DFT results

compound; symmetry; method; remark; ω_max(Γ) [cm-1]
YScCu2; P4/mmm, tetragonal; PBEsol; without LO-TO splitting; 217
Ba2Ag3In6; P-62m, hexagonal; PET-OMAD-S (machine-learned potential); without LO-TO splitting; 156
Y2S2Se; Immm, orthorhombic; SevenNet-l3i5 (machine-learned potential); without LO-TO splitting; 290
Y2VAsO8; I-4m2, tetragonal; SevenNet-0+D3(BJ) (machine-learned potential); without LO-TO splitting; 870
CdHg2Te3; F222; Stillinger-Weber (force field); "doubtful: it relaxed to a cell whose proportions differ from the given one's by over 8%; without LO-TO splitting"; 132
Fe4CoPt3; I4/mmm, tetragonal; PBEsol; without LO-TO splitting; 262
Ti4FePd3; P4/mmm, tetragonal; EAM (force field); without LO-TO splitting; 268
Ba2IrNiZn6; R-3m, rhombohedral; PBEsol; without LO-TO splitting; 309
Pd5Au4Ag2; P-1, triclinic; SevenNet-l3i5 (machine-learned potential); without LO-TO splitting; 152
LaNi2Ga; R-3m; PBEsol; without LO-TO splitting; 250
Rh3CoGa4; P4/mmm, tetragonal; PET-OMat-S (machine-learned potential); without LO-TO splitting; 234
Pd2Au8Al; C2/m; PET-MAD-S 1.6 (machine-learned potential); without LO-TO splitting; 181
Ni2Cu7; P-31m, trigonal; PET-OMat-S (machine-learned potential); without LO-TO splitting; 246
TiCoNi4Al4; Cm, monoclinic; SevenNet-l3i5 (machine-learned potential); without LO-TO splitting; 320
YInSe3; R3m, rhombohedral; rVV10; without LO-TO splitting; 228
Mg3La3Pd2In; P-62m; PBEsol; without LO-TO splitting; 260
Ta3V2C5; I4/mmm, tetragonal; PBEsol; without LO-TO splitting; 772
CaIn2Ir4Ge4; I-42m, tetragonal; PET-OMAD-S (machine-learned potential); without LO-TO splitting; 303
Y4SiSe3; I4/mmm, tetragonal; MACE-MPA-0 (machine-learned potential); without LO-TO splitting; 314
Rb2AgCl7; C2/m, monoclinic; PBEsol; without LO-TO splitting; 354
Co2CuAl2; I4/mmm, tetragonal; PBEsol; without LO-TO splitting; 317
Ba2LaAg6; P6/mmm, hexagonal; PBEsol; without LO-TO splitting; 158
Ir4Co; I4/m, tetragonal; SevenNet-l3i5 (machine-learned potential); without LO-TO splitting; 211
MgY4Te5; I4/m, tetragonal; PET-OMat-S (machine-learned potential); without LO-TO splitting; 203